Simulation summary

[r²SCAN] δ-H₂Y (Fm-3m): reflectivity at 450 nm = 29 %, reflectivity at 550 nm = 23 %, reflectivity at 633 nm = 12 %, reflectivity at 650 nm = 9 %
[r²SCAN] Zr4C2Te (R-3m): reflectivity at 450 nm = 34 %, reflectivity at 550 nm = 37 %, reflectivity at 633 nm = 45 %, reflectivity at 650 nm = 47 %
[r²SCAN] Au₂GaZn (P4/mmm): reflectivity at 450 nm = 73 %, reflectivity at 550 nm = 76 %, reflectivity at 633 nm = 78 %, reflectivity at 650 nm = 78 %
[r²SCAN] LaRh₂Zn₄ (P4₂/mnm): reflectivity at 450 nm = 55 %, reflectivity at 550 nm = 59 %, reflectivity at 633 nm = 57 %, reflectivity at 650 nm = 58 %
[r²SCAN] BHo₅Si₃ (P6₃/mcm): reflectivity at 450 nm = 44 %, reflectivity at 550 nm = 45 %, reflectivity at 633 nm = 46 %, reflectivity at 650 nm = 46 %
[r²SCAN] CaCoY₃ (Pm-3m): reflectivity at 450 nm = 54 %, reflectivity at 550 nm = 51 %, reflectivity at 633 nm = 56 %, reflectivity at 650 nm = 56 %
[r²SCAN] GeHf₂SiV₂ (P4mm): reflectivity at 450 nm = 53 %, reflectivity at 550 nm = 55 %, reflectivity at 633 nm = 56 %, reflectivity at 650 nm = 56 %
[r²SCAN] VIr2Pt (Ama2): reflectivity at 450 nm = 70 %, reflectivity at 550 nm = 67 %, reflectivity at 633 nm = 64 %, reflectivity at 650 nm = 64 %
[r²SCAN] Rh3SnB (I4/mcm): reflectivity at 450 nm = 46 %, reflectivity at 550 nm = 50 %, reflectivity at 633 nm = 54 %, reflectivity at 650 nm = 55 %
[r²SCAN] CaRhPtGe2 (I-4m2): reflectivity at 450 nm = 41 %, reflectivity at 550 nm = 45 %, reflectivity at 633 nm = 55 %, reflectivity at 650 nm = 56 %
[r²SCAN] In₃La₄Rh (P4/mmm): reflectivity at 450 nm = 54 %, reflectivity at 550 nm = 57 %, reflectivity at 633 nm = 57 %, reflectivity at 650 nm = 57 %
[r²SCAN] CaGe₄LaNi₂ (Amm2): reflectivity at 450 nm = 41 %, reflectivity at 550 nm = 44 %, reflectivity at 633 nm = 45 %, reflectivity at 650 nm = 45 %
[r²SCAN] IrMg₃Ru₂Sn₃ (P-62m): reflectivity at 450 nm = 35 %, reflectivity at 550 nm = 45 %, reflectivity at 633 nm = 50 %, reflectivity at 650 nm = 51 %
[r²SCAN] La2Pd5Ga (I4mm): reflectivity at 450 nm = 42 %, reflectivity at 550 nm = 48 %, reflectivity at 633 nm = 51 %, reflectivity at 650 nm = 51 %
[r²SCAN] BaGa₂MgZn₂ (P-3m1): reflectivity at 450 nm = 63 %, reflectivity at 550 nm = 58 %, reflectivity at 633 nm = 56 %, reflectivity at 650 nm = 54 %
[r2SCAN+rVV10] AsTe (I4/mmm): reflectivity at 450 nm = 76 %, reflectivity at 550 nm = 76 %, reflectivity at 633 nm = 82 %, reflectivity at 650 nm = 82 %
[r²SCAN] AgIn₂Sr₂ (Amm2): reflectivity at 450 nm = 46 %, reflectivity at 550 nm = 44 %, reflectivity at 633 nm = 53 %, reflectivity at 650 nm = 56 %
[r2SCAN+rVV10] rock-salt YBi (Fm-3m): reflectivity at 450 nm = 41 %, reflectivity at 550 nm = 41 %, reflectivity at 633 nm = 41 %, reflectivity at 650 nm = 41 %
[r²SCAN] Cu₂InPt₉ (P4/mmm): reflectivity at 450 nm = 63 %, reflectivity at 550 nm = 67 %, reflectivity at 633 nm = 70 %, reflectivity at 650 nm = 71 %
[r²SCAN] ScSn₅ (Cmmm): reflectivity at 450 nm = 71 %, reflectivity at 550 nm = 74 %, reflectivity at 633 nm = 74 %, reflectivity at 650 nm = 75 %
[r²SCAN] Mo₅Rh₆W (Cmmm): reflectivity at 450 nm = 66 %, reflectivity at 550 nm = 66 %, reflectivity at 633 nm = 66 %, reflectivity at 650 nm = 66 %
[r²SCAN] CeCo₂Ge₂ (I4/mmm): reflectivity at 450 nm = 37 %, reflectivity at 550 nm = 41 %, reflectivity at 633 nm = 48 %, reflectivity at 650 nm = 49 %
[r²SCAN] CuMg₆Zn (I4/mmm): reflectivity at 450 nm = 89 %, reflectivity at 550 nm = 88 %, reflectivity at 633 nm = 86 %, reflectivity at 650 nm = 86 %
[r²SCAN] CuSn₂Y (P4/nmm): reflectivity at 450 nm = 48 %, reflectivity at 550 nm = 45 %, reflectivity at 633 nm = 63 %, reflectivity at 650 nm = 66 %